Simulation summary

r2SCAN+rVV10 predicts that monolayer SnSe on Ag(110) has an ideal work of separation (unrelaxed) of 0.972 J m⁻², a monolayer–substrate separation of 2.294 Å, a contact work function of 4.217 eV and a VL shift on addition of the two-dimensional layer of -0.228 eV.

r2SCAN+rVV10 predicts that P21/c SrNb2O6(010) on a Fd-3m Ge(110) substrate has an ideal work of separation of 0.91 J m⁻², a shortest nearest-neighbor distance across the interface of 1.92 Å and an interface dipole (ID) of -1.29 eV.

r2SCAN predicts that In in place of Si at the interface of C54-TiSi2(111) on Si(001) (1.12×10¹⁴ per cm²) (remark: a nearly equal site gives another shift; an idealized interface; this method failed its lab check) has a Schottky barrier height for electrons, φBn of 0.45 eV and a hole Schottky barrier height of 0.33 eV.

HSE06 + spin-orbit coupling predicts that a Ga0.4375In0.5625As/GaSb0.5625As0.4375 heterostructure, coherently strained to (110)-oriented GaSb0.5625As0.4375 has a conduction-band edge of the second layer above that of the first layer of 0.506 eV, a valence-band edge of the first layer above that of the second layer of -0.413 eV, a calculated band gap of the first layer of 0.570 eV and a calculated band gap of the second layer of 0.663 eV.

r2SCAN+rVV10 predicts that epitaxial SrTiO3 on a Si(001) substrate, with 6 added O atoms (remark: an idealized interface; not checked against measurements) has an inverse interfacial capacitance density at fixed ionic positions of 15.6 m²/F and an extra SiO₂-equivalent thickness with electronic screening only of 5.4 Å.

r2SCAN+rVV10 with HSE06 band edges predicts that Fm-3m CdF2(110)/Pna21 CdP2(100) has a valence-band edge of the film above that of the substrate of -4.09 eV and a conduction-band edge of the film above that of the substrate of -0.98 eV.

r2SCAN predicts that amorphous SiO2/largely crystalline HfO2 with a mixed oxide layer of 75% Sr and 25% Mg (remark: a learned potential made the glass) has a Vt shift of -1.016 V, a Δt (thickness added to the stack) of 2.230 Å and an energy per cation relative to the crystalline oxide of -0.839 eV.

r2SCAN+rVV10 predicts that Au(111) on β-silicon nitride-structured Si3N4(0001) (remark: this method failed its lab check) has an ideal work of separation of 0.94 J m⁻², a W_adh (upper limit 2 × metal surface energy) of 0.94 J m⁻² and a Young's contact angle of 103 deg.

r2SCAN with HSE06 band edges predicts that the PtSi/Si(001) contact, with segregated Li (remark: this method failed its lab check) has a ΦBn of 0.75 eV and a ΦBp of 0.37 eV.

r2SCAN+rVV10 gives F-43m CuI(110) on I-42d CuInTe2(110) (remark: not checked against measurements) a valence-band edge of the film above that of the substrate of -0.10 eV and a conduction-band edge of the film above that of the substrate of 1.15 eV.

r2SCAN+rVV10 predicts that Fm-3m Fe3Al(110) on a P42/mnm IrO2(100) substrate has an ideal work of separation of 3.86 J m⁻², a shortest nearest-neighbor distance across the interface of 1.78 Å and a contact potential difference Φ(film) − Φ(substrate) of -1.46 eV.

r2SCAN+rVV10 predicts that Ru(0001) on BaO-terminated BaZrO3(001) (remark: this method failed a lab check: a work of adhesion's change between two substrates) has an ideal work of separation of 0.82 J m⁻², a W_adh (upper limit 2 × metal surface energy) of 0.82 J m⁻² and a Young's contact angle of 138 deg.

r2SCAN+rVV10 with HSE06 band edges predicts that C2/c Bi2Ti4O11(100)/Fd-3m MgIn2S4(100) has a valence-band edge of the film above that of the substrate of -0.74 eV and a conduction-band edge of the film above that of the substrate of 0.09 eV.

r2SCAN+rVV10 predicts that bilayer AsTeO4(OH) (remark: this method failed a lab check: normal stiffness) has an interlayer normal stiffness of 101.7 GPa/nm.

a dielectric-dependent hybrid + spin-orbit coupling predicts that a PbSn0.25Hf0.75O3/BiYO3 heterostructure, coherently strained to (001)-oriented PbSn0.25Hf0.75O3 (remark: this method failed a lab check: barrier for electrons) has a conduction-band edge of the second layer above that of the first layer of 0.433 eV.

r2SCAN predicts that substitutional Sb on the Si site at the MoSi2(001)/Si(110) interface (1.59 x 10^14 cm^-2) (remark: the contact is strongly strained; an idealized interface; this method failed its lab check) has an energy with respect to the main interfacial site when replacing Si in the silicon interior of 0.97 eV, an energy on the substitutional site in the fifth atomic layer of Si relative to the main interface site of 0.76 eV, a relative energy (Si site in the 2nd Si atomic layer vs. main interface site) of 0.14 eV, an energy change on moving the impurity from the main interface site to a substitutional site in the first silicon atomic layer of 0.00 eV, an E(Si site, 1st atomic layer of MoSi2) − E(main interface site) of 0.31 eV and a substitutional impurity energy on the silicon site in the bulk region of MoSi2, referenced to the principal interface site of 1.79 eV.